Simulation summary

Y3PdNiCuAl3 (P-6) / r2SCAN meta-GGA / density of electronic states g(E) within roughly 0.2 eV on either side of the Fermi level: 0.691 states/eV per atom
orthorhombic ScZn<sub>2</sub>Zr (Amm2) / BEEF-vdW / density of electronic states g(E) within roughly 0.2 eV on either side of the Fermi level: 1.018 states/eV per atom / average band velocity magnitude at E<sub>F</sub>: 2.285 10⁵ m/s
tetragonal N<sub>3</sub>YZr<sub>2</sub> (I4/mmm), biaxially strained by -1% in the (001) plane / r2SCAN+SOC / density of electronic states g(E) within roughly 0.2 eV on either side of the Fermi level: 0.253 states/eV per atom / total energy per atom referenced to zero strain: 4.414 meV per atom / direction-averaged in-plane stress σ<sub>ip</sub> (positive for tension): -5.618 GPa
tetragonal IrRuSnTi (I-4m2) / DFT (PBEsol) / density of electronic states g(E) within roughly 0.2 eV on either side of the Fermi level: 0.311 states/eV per atom / average band velocity magnitude at E<sub>F</sub>: 5.951 10⁵ m/s / arithmetic mean of the Voigt and Reuss shear moduli: 98.20 GPa / Hill-averaged Young's modulus: 258.1 GPa / elastic stiffness c11: 327.7 GPa / elastic stiffness c12: 182.8 GPa
tetragonal Ni<sub>3</sub>Sc<sub>5</sub> (P4/mmm) / HSE06 hybrid DFT / density of electronic states g(E) within roughly 0.2 eV on either side of the Fermi level: 0.648 states/eV per atom
hexagonal Al<sub>2</sub>FeSi (P6<sub>3</sub>/mmc) / HSE06 hybrid DFT / density of electronic states g(E) within roughly 0.2 eV on either side of the Fermi level: 0.229 states/eV per atom
hexagonal NiRu<sub>5</sub> (P-6m2), 10 GPa / WC / density of electronic states g(E) within roughly 0.2 eV on either side of the Fermi level: 0.930 states/eV per atom
tetragonal Au<sub>4</sub>In<sub>2</sub>La (I4/mmm) / AM05 / density of electronic states g(E) within roughly 0.2 eV on either side of the Fermi level: 0.328 states/eV per atom